Computed values

Ir1 Rh1 Ti2 [No. 63] by DFT-r2SCAN => plasma frequency ω_p 2.35 eV, root-mean-square Fermi velocity 2.74 ×10⁵ m/s, product of resistivity and mean free path 26.8 ×10⁻¹⁶ Ω m², minimum plasma frequency 1.34 eV, ω_p,max 3.07 eV, resistivity scaling figure of merit ρλ for the best axis 15.3 ×10⁻¹⁶ Ω m²
Ba2 Pt4 Sb3 Sr1 [No. 115] by r2SCAN+rVV10 => plasma frequency ω_p 3.26 eV, root-mean-square Fermi velocity 4.93 ×10⁵ m/s, product of resistivity and mean free path 24.5 ×10⁻¹⁶ Ω m², minimum plasma frequency 2.76 eV, ω_p,max 3.48 eV, resistivity scaling figure of merit ρλ for the best axis 19.8 ×10⁻¹⁶ Ω m²
Y3Pt4Ge6 [P21/m] by DFT-r2SCAN => plasma frequency ω_p 3.76 eV, root-mean-square Fermi velocity 5.41 ×10⁵ m/s, product of resistivity and mean free path 20.2 ×10⁻¹⁶ Ω m², minimum plasma frequency 2.45 eV, ω_p,max 5.04 eV, resistivity scaling figure of merit ρλ for the best axis 11.9 ×10⁻¹⁶ Ω m²
Al1 Ca2 Ir2 Zn1 [No. 72] by DFT-r2SCAN => plasma frequency ω_p 3.37 eV, root-mean-square Fermi velocity 5.63 ×10⁵ m/s, product of resistivity and mean free path 27.6 ×10⁻¹⁶ Ω m², minimum plasma frequency 2.05 eV, ω_p,max 3.89 eV, resistivity scaling figure of merit ρλ for the best axis 21.4 ×10⁻¹⁶ Ω m²
Heusler Pd2TiSn by DFT-r2SCAN => plasma frequency ω_p 3.76 eV, root-mean-square Fermi velocity 4.00 ×10⁵ m/s, product of resistivity and mean free path 14.2 ×10⁻¹⁶ Ω m²
Ru2RhPt [Pmma] by DFT-r2SCAN => plasma frequency ω_p 7.76 eV, root-mean-square Fermi velocity 5.50 ×10⁵ m/s, product of resistivity and mean free path 4.83 ×10⁻¹⁶ Ω m², minimum plasma frequency 6.60 eV, ω_p,max 8.39 eV, resistivity scaling figure of merit ρλ for the best axis 4.10 ×10⁻¹⁶ Ω m²
Ge3 Sc2 Y3 [No. 193] by DFT-r2SCAN => plasma frequency ω_p 1.77 eV, root-mean-square Fermi velocity 2.43 ×10⁵ m/s, product of resistivity and mean free path 41.8 ×10⁻¹⁶ Ω m², minimum plasma frequency 1.72 eV, ω_p,max 1.88 eV, resistivity scaling figure of merit ρλ for the best axis 33.1 ×10⁻¹⁶ Ω m²
B1 Pd6 Y2 [No. 166] by DFT-r2SCAN => plasma frequency ω_p 3.28 eV, root-mean-square Fermi velocity 5.18 ×10⁵ m/s, product of resistivity and mean free path 25.0 ×10⁻¹⁶ Ω m², minimum plasma frequency 3.13 eV, ω_p,max 3.58 eV, resistivity scaling figure of merit ρλ for the best axis 21.7 ×10⁻¹⁶ Ω m²
Pd1 Rh2 Ru1 [No. 166] by DFT-r2SCAN => plasma frequency ω_p 7.64 eV, root-mean-square Fermi velocity 5.81 ×10⁵ m/s, product of resistivity and mean free path 5.11 ×10⁻¹⁶ Ω m², minimum plasma frequency 6.01 eV, ω_p,max 8.33 eV, resistivity scaling figure of merit ρλ for the best axis 4.21 ×10⁻¹⁶ Ω m²
B2 Ca2 Rh5 Ti1 [No. 127] by DFT-r2SCAN => plasma frequency ω_p 3.31 eV, root-mean-square Fermi velocity 4.62 ×10⁵ m/s, product of resistivity and mean free path 22.4 ×10⁻¹⁶ Ω m², minimum plasma frequency 3.24 eV, ω_p,max 3.45 eV, resistivity scaling figure of merit ρλ for the best axis 19.4 ×10⁻¹⁶ Ω m²
Au1 Fe1 Mn2 N1 [No. 123] by DFT-r2SCAN => plasma frequency ω_p 3.35 eV, root-mean-square Fermi velocity 4.18 ×10⁵ m/s, product of resistivity and mean free path 20.6 ×10⁻¹⁶ Ω m², minimum plasma frequency 3.22 eV, ω_p,max 3.42 eV, resistivity scaling figure of merit ρλ for the best axis 19.6 ×10⁻¹⁶ Ω m²
GaAl [I41/amd] by DFT-r2SCAN => plasma frequency ω_p 12.31 eV, root-mean-square Fermi velocity 16.2 ×10⁵ m/s, product of resistivity and mean free path 5.45 ×10⁻¹⁶ Ω m², minimum plasma frequency 12.25 eV, ω_p,max 12.42 eV, resistivity scaling figure of merit ρλ for the best axis 5.26 ×10⁻¹⁶ Ω m²